DFT results

We ran HSE06-D3//r2SCAN+rVV10 on benzotriazole adsorbed on diamond(100)-(2×1), with one H on each dimer atom (adsorbed as the whole molecule, 0.99 per square nanometre) (remark: not checked against measurements) and found that its binding energy to the surface (negative if bound) is -0.59 eV. When a free-standing 3.1 nm thick (100) film of CoSi2 [Fm-3m] (23 atomic layers, both faces Si-terminated, 300 K, current along [001]) is calculated with r2SCAN (remark: not checked against measurements), the ballistic Landauer conductance per unit width at μ − EF = -0.2 eV is 34.8 G₀/nm, the ballistic Landauer conductance per unit width at μ − EF = -0.1 eV is 32.6 G₀/nm, the ballistic Landauer conductance per unit width at μ − EF = +0.1 eV is 29.9 G₀/nm and the ballistic Landauer conductance per unit width at μ − EF = +0.2 eV is 28.2 G₀/nm. We ran RPBE ΔSCF on r2SCAN+rVV10 geometries on a C atom (in C4H4S; bonded to H, C and S, and to Co of the surface) of reacted thiophene (rearranged) on adsorbate-free Co (0001) facet (adsorbate coverage of 1.19 per nm²) (remark: its lab check passed, but had no case like this; other products may be lower) and found that its C 1s core-level binding energy relative to EF (calibrated against one experimental peak) is 284.19 eV. We ran r2SCAN on Co replacing Ni at the (110) twin boundary in NiSi with the MnP structure (Γ = 1/0.68 atoms/nm²) (remark: not checked against measurements; the fracture surfaces are metastable) and found that its Rice-Wang strengthening energy per solute atom (positive = strengthening, negative = embrittling), solute left at its as-cleaved site is 0.48 eV, its change in the Griffith work of interfacial separation due to the solute (solute left at the site where cleavage finds it) is 0.11 J/m² and its FS segregation energy of the solute from a substitutional site in bulk NiSi, solute remaining at the site exposed by cleavage (negative = bound) is 0.47 eV. We ran B2GP-PLYP-D3(BJ)//ωB97X-D3(BJ) on the vapor-phase elimination of atomic H from MoO₂HCl to give MoO₂Cl (remark: not checked against measurements) and found that its bond cleavage energy at 0 K is 2.98 eV. When an O atom (bonded to 3 In; 3.34 Å from the defect) at an O vacancy (charge 0; the missing O was bonded to 2 In and 1 Ga; nearest metals In at 1.7 Å, In at 1.9 Å, Ga at 2.3 Å, In at 3.3 Å and In at 3.7 Å) in a-InGaZnO (In:Ga:Zn = 3:1:2) is calculated with LAK on r2SCAN geometries (remark: such values missed their lab check; a learned potential made the glass; it may ionize in a larger cell), the ¹⁷O quadrupolar coupling constant C_Q is 3.69 MHz. When a Ga atom (neighbours O at 1.80, 1.86 and 1.97 Å; H at 1.56 Å; nearest metal Zn at 2.78 Å; 1.56 Å from the defect) at interstitial H (charge -1; as H on metal; nearest metals Ga at 1.6 Å, Zn at 2.4 Å, Ga at 3.3 Å, Zn at 3.4 Å and Zn at 3.5 Å) in low-density amorphous InGaZnO₄ (4.75 g/cm³) is calculated with r2SCAN ΔSCF (remark: not checked against measurements; a learned potential made the glass; usually not the lowest form at this charge; without the cell's charged background, about 0.2 eV higher per unit of positive charge), the EB(Ga 2p) − ⟨EB(Ga 2p, defect-free film)⟩ is -0.43 eV. We ran HSE06 on r2SCAN geometries on a Zn atom (bonded to 4 O at 1.91 to 1.99 Å) in amorphous indium zinc oxide with an atomic In:Zn ratio of 1:1 (melt-quench model no. 4, without defects) (remark: such values missed their lab check; a learned potential made the glass; the sign means little, as η is near 1) and found that its ⁶⁷Zn quadrupolar coupling constant C_Q is 11.1 MHz.